First-principles data

When arsenic at the selenium position in sphalerite ZnSe (spin magnetic moments of 1 and 0 μB in charge states 0 and -1, respectively) is calculated with DFT (r2SCAN) (remark: such energies were too low in their lab check), the vertical emission energy for radiative capture of an electron by the defect in charge state 0 is 1.35 eV and the optical ionization energy (vertical) for hole detrapping from charge 0 is 0.53 eV. We ran r2SCAN ΔSCF on an In atom (neighbours O at 2.06, 2.12, 2.18, 2.31 and 2.63 Å; H at 1.76 Å; nearest metal Ga at 3.12 Å; 1.76 Å from the defect) at an O vacancy with two H 2.2 and 4.7 Å away (charge +2; as one H on metal and a hydroxyl; the missing O was bonded to 2 In, 1 Ga and 1 Zn; the metals nearest to the vacant site are Zn at 2.0 Å, Ga at 2.1 Å, In at 2.5 Å, In at 2.9 Å and Ga at 3.2 Å) in amorphous InGaZnO_x (In/Ga/Zn molar ratio 1/2/1) (remark: not checked against measurements; a learned potential made the glass; without the cell's charged background, about 0.2 eV higher per unit of positive charge) and found that its ΔE_B(In 3d) with respect to the pristine-film In average is 0.09 eV. We ran r2SCAN+rVV10 on individual Ca atom on a free-standing 1H-MoSe2 membrane with a defect cut from its upper face by removing one Mo and three Se atoms bonded to it (initial adsorption site, atom arriving from below) and found that its Bader partial charge of calcium is 1.44 e, its Hirshfeld magnetic moment of Ca is 0.00 μB, its total magnetic moment is 0.0 μB, its minimum Ca–Se distance is 2.77 Å and its minimum Ca–Mo distance is 3.10 Å. We ran G0W0@ωB97X-D3(BJ)//ωB97X-D3(BJ) on gaseous Hguan (name: N,N'-diisopropyl-N'',N''-dimethylguanidine) and found that its binding energy of occupied level 7, counted from the highest, with levels of like energy grouped is 12.7 eV, its binding energy of occupied level 8, counted from the highest, with levels of like energy grouped is 12.8 eV, its binding energy of occupied level 9, counted from the highest, with levels of like energy grouped is 13.2 eV, its binding energy of occupied level 10, counted from the highest, with levels of like energy grouped is 13.5 eV, its binding energy of occupied level 11, counted from the highest, with levels of like energy grouped is 13.6 eV and its binding energy of occupied level 12, counted from the highest, with levels of like energy grouped is 13.9 eV. We ran HSE06 on r2SCAN geometries on a Ga atom (bonded to 5 O; 3.73 Å from the defect) at an O vacancy holding one H (charge +1; as H on metal; the missing O was bonded to 2 Ga and 2 Zn; nearest metals Zn at 1.7 Å, Ga at 1.9 Å, Ga at 2.3 Å, Zn at 2.4 Å and Ga at 3.4 Å) in amorphous InGaZnO_x (In/Ga/Zn molar ratio 1/3/2) (remark: such values missed their lab check; a learned potential made the glass) and found that its ⁷¹Ga C_Q is -20.3 MHz. We ran RPBE//r2SCAN+rVV10 on the reaction O-H* + O-Ga(OH)2* → (O)2Ga(OH)* + H2O (condensation; following O-H* + GaMe3 → O-GaMe2* + CH4 and then O-GaMe2* + H2O → O-GaMe(OH)* + CH4 and then O-GaMe(OH)* + H2O → O-Ga(OH)2* + CH4; the grafted Ga is bonded to one O and one OH of the surface) on hydroxylated α-Al2O3(0001), with 15.3 bridging OH per nm² (1.37 nm² surface cell) (remark: not checked against measurements) and found that its barrier height ΔE‡ is 0.87 eV and its reverse barrier from the adsorbed products is 0.53 eV. We ran DFT (r2SCAN) on (100) cleavage through a layer of interstitial H in Cu (space group Fm-3m, no. 225) (H coverage 3.92 atoms nm⁻² or 1 per 4 primitive 1×1 cells, no net cell charge, cleavage through a 1.79 Å interlayer gap) (remark: not checked against measurements) and found that its change in unrelaxed cleavage energy per H atom with respect to the pristine crystal is -0.51 eV, its maximum traction under rigid separation is 21.5 GPa and its relative change in maximum cleavage stress compared with the pristine crystal is -8.8 %. When an O atom (bonded to 4 Zn at 1.90 to 2.27 Å) in amorphous InGaZnO_x (In/Ga/Zn molar ratio 1/1/4) (no defects, quench #5) is calculated with DFT (r2SCAN) (remark: such values missed their lab check; a learned potential made the glass), the ¹⁷O QCC (C_Q) is -2.08 MHz and the asymmetry parameter η of the electric field gradient tensor is 0.60. We ran PBEsol (partly with r2SCAN force constants) + T-matrix and Boltzmann transport on Cd on In's site in bixbyite In2O3 (space group Ia-3) (C2-symmetric In site, charge -1, no free-carrier scattering, 1e20 defects/cm³) (remark: the same calculation in r2SCAN missed its lab check on dopants that give free carriers) and found that its κ_L (300 K, defect mass perturbation only) is 12.8 W m-1 K-1. When a Ga atom (with a share of the trapped electrons; neighbours O at 1.89, 1.91 and 1.98 Å; nearest metal Ga at 2.52 Å; 1.63 Å from the defect) at an O vacancy (charge 0; the missing O was bonded to 2 Ga and 1 Zn; nearest metals Ga at 1.5 Å, Ga at 1.6 Å, Zn at 2.7 Å, Ga at 3.0 Å and Ga at 3.5 Å) in amorphous InGaZnO_x (In/Ga/Zn molar ratio 1/4/1) is calculated with DFT (r2SCAN) (remark: such values missed their lab check; a learned potential made the glass), the ⁷¹Ga C_Q is -24.1 MHz and the asymmetry parameter η of the electric field gradient tensor is 0.61. When a zero-bias junction of w-Ga0.67Sc0.33N(0001) with N-terminated ZrN(111) on both sides (monodomain ordered-alloy ferroelectric (zigzag minority-cation chains) 8 cation layers thick, B1 ZrN constrained to its in-plane lattice, abrupt interfaces) is calculated with PBEsol on r2SCAN+rVV10 geometries (remark: not checked against measurements; an electrode reconstructed), the out-of-plane internal field E_int in the film (positive if parallel to the polarization) is -7.8 MV/cm. We ran r2SCAN+rVV10 on a 3-atom Ta cluster on monolayer WS2 (lowest form found, unreacted with the surface) (remark: this method missed its lab check; the intact adatom is only metastable; rests on an intact structure that is metastable against reacting with the surface) and found that its E_b = [n E_adatom/slab − E_cluster/slab − (n − 1) E_slab]/n is 2.36 eV. When a rhenium interstitial defect in TiSi2 (space group Fddd, no. 70) is calculated with DFT (r2SCAN) (remark: not checked against measurements; it pushes an atom of Ti off its site), the E_sol(Re) vs. bulk Re is 2.75 eV. When tin at the phosphorus position in zinc-blende GaP (charge 0, spin 1/2, about C1 symmetry, nucleus: P with 4 Ga at 2.36 to 2.38 Å, 3.82 Å from the atom with the most spin) is calculated with PBEsol on HSE06 geometries (remark: the isotropic part lacks core polarization; in a test radical the isotropic part was over 25% off the all-electron value), the isotropic ³¹P hyperfine coupling constant is 39.0 MHz and the b(³¹P) (A∥ = a + 2b) is 20.3 MHz. We ran rev-vdW-DF2 on atomic I adsorbed on Ru(0001) precovered with 1.9 (EtCp) per nm² (1.59 nm² cell) and found that its net charge of the adsorbed species by Bader analysis is -0.25 e, its change in work function due to adsorption is -0.06 eV and its largest harmonic frequency of the adsorbed species is 117 cm^-1. When vacancy-mediated migration of platinum in Ni2Al3 (space group P-3m1, no. 164) (at a Ni lattice site with a paired Ni vacancy, rich limits bounded by the pure elements or by spontaneously forming vacancies, no competing compounds included) is calculated with DFT (r2SCAN) (remark: this method missed its lab check; diffusion in real samples may be far faster), the diffusion activation energy at the equilibrium vacancy concentration under Ni-rich conditions is 4.84 eV and the diffusion activation energy at the equilibrium vacancy concentration under Al-rich conditions is 3.24 eV.